Task: estimate the ωB97M-V//r²SCAN+rVV10 result for the reaction O-H* + Hf(NMe2)4 → O-Hf(NMe2)3* + HNMe2 (Hf(NMe2)4 = tetrakis(dimethylamido)hafnium) at a full inhibitor layer of aniline (bound by aniline → C6H6N* + H*; 1.4 per nm²) on dried amorphous SiO2, with strained, exposed Si and 1.4 free OH per nm² (1.45 nm² cell) (remark: not checked against measurements; one patch of a glass that a learned potential made; the slab has a lower form).
Answer: reaction energy (from the separated reactants to the adsorbed products) -1.87 eV and reaction energy (from the separated reactants to the separated products) -1.67 eV

Q: What does optB88-vdW//r²SCAN+rVV10 give for the reaction ZrCp(NMe2)3 → C11H22N3Zr* + H* (by C-H scission; ZrCp(NMe2)3 = (cyclopentadienyl)tris(dimethylamido)zirconium) at a full inhibitor layer of aniline (bound by aniline → C6H6N* + ½ H2; 2.7 per nm²), less one molecule per cell, on pristine W(110) (lateral cell area: 1.48 nm²) (remark: not checked against measurements)?
A: The transition-state energy (relative to the separated reactants) is -0.66 eV, the activation barrier (from the adsorbed state) is 0.76 eV, the shift of the transition-state energy by the inhibitor (inhibited less uninhibited surface, each at its best site) is 2.15 eV and the reaction energy (from the separated reactants to the adsorbed products) is -1.55 eV.

Task: estimate the transition-state theory on HSE06-D3(BJ)//r²SCAN+rVV10 result for the reaction OH* + OctPO3H2 → C8H18O3P* + H2O (with further changes of bonds; OctPO3H2 = octylphosphonic acid) on amorphous HfO₂ with 6.7 OH per 100 Å² of surface (lateral cell area 2.39 nm², under 10 Pa of gas) (remark: r2SCAN+rVV10 missed its lab check on sticking probabilities; a lower path may exist; no saddle was found; one patch of a glass that a learned potential made; with estimated vibrations).
Answer: log10 of the reaction probability per collision (250 °C) 0.0

Task: estimate the transition-state theory on optB88-vdW//r²SCAN+rVV10 result for the reaction Hf(MeCp)2Me2 → Hf(MeCp)Me2* + MeCp* (Hf(MeCp)2Me2 = dimethylbis(methylcyclopentadienyl)hafnium) on bare TiN(100) slab (lateral cell area 1.78 nm², under 10 Pa of gas) (remark: r2SCAN+rVV10 missed its lab check on sticking probabilities; with estimated vibrations).
Answer: log10 of the rate constant of the reaction from the adsorbed state in s⁻¹ (250 °C) -0.9